rev-vdW-DF2 gives an ordered monolayer of the thiol C11H25NS (R-SH → RS* + ½ H2, R = 11-aminoundecyl) on adsorbate-free Co(0001) surface (molecules packed at 3.81 per nm², 1 to a cell) (remark: this kind of calculation missed its lab check; such tilts were far too large) a tilt of the tails from the surface normal of 49 degrees. rev-vdW-DF2 gives an ordered monolayer of the carboxylic acid C11H5F17O2 (R-COOH → RCOO* + ½ H2, R = 1H,1H,2H,2H-perfluorodecyl) on adsorbate-free Pt(111) surface (molecules packed at 2.5 per nm², 1 to a cell) (remark: this kind of calculation missed its lab check; such tilts were far too large) a tilt of the tails from the surface normal of 52 degrees. rev-vdW-DF2 gives an ordered monolayer of the aminosilane C14H16F17NSi (O-H* + R-SiMe2(NMe2) → O-SiMe2R* + HNMe2, R = 1H,1H,2H,2H-perfluorodecyl) on 4H-SiC(0001) surface with 1 ML OH (one per outermost Si atom) (molecules packed at 3.05 per nm², 1 to a cell) (remark: this kind of calculation missed its lab check; on the hexagonally stacked one of this polytype's two terraces; such tilts were far too large; the reference surface relaxed to a lower form) a tilt of the tails from the surface normal of 27 degrees. rev-vdW-DF2 predicts that an ordered monolayer of the carboxylic acid C9H18O2 (R-COOH → RCOO* + H*, R = octyl, H* on a surface anion) on unpassivated (10-10) face of wurtzite ZnO (molecules packed at 2.98 per nm², 1 to a cell) (remark: this kind of calculation missed its lab check; such tilts were far too large) has a tilt of the tails from the surface normal of 56 degrees. rev-vdW-DF2 predicts that an ordered monolayer of the sulfonic acid C12H26O3S (R-SO3H → RSO3* + ½ H2, R = dodecyl) on bare RuAl(110) (3.99 molecules per nm², 1 per cell) (remark: this kind of calculation missed its lab check; r2SCAN+rVV10's magnetism here may be an artefact; such tilts were far too large) has a tilt of the tails from the surface normal of 44 degrees. rev-vdW-DF2 gives an ordered monolayer of the amine C18H39N (R-NH2 → RNH2*, R = octadecyl) on uncovered β-Mo2N (001) surface (molecules packed at 5.54 per nm², 1 to a cell) (remark: this kind of calculation missed its lab check; r2SCAN+rVV10's magnetism here may be an artefact; such tilts were far too large) a tilt of the tails from the surface normal of 22 degrees. rev-vdW-DF2 predicts that an ordered monolayer of the amine C10H6F17N (R-NH2 → RNH2*, R = 1H,1H,2H,2H-perfluorodecyl) on bare tetragonal SrTiO3(001), TiO2-ended (1.65 molecules per nm², 1 per cell) (remark: this kind of calculation missed its lab check; such tilts were far too large) has a tilt of the tails from the surface normal of 67 degrees. rev-vdW-DF2 predicts that an ordered monolayer of the thiol C10H5F17S (R-SH → RS* + ½ H2, R = 1H,1H,2H,2H-perfluorodecyl) on adsorbate-free W2N(001) (tetragonal, β-Mo2N prototype) (molecules packed at 2.73 per nm², 1 to a cell) (remark: this kind of calculation missed its lab check; such tilts were far too large) has a tilt of the tails from the surface normal of 46 degrees.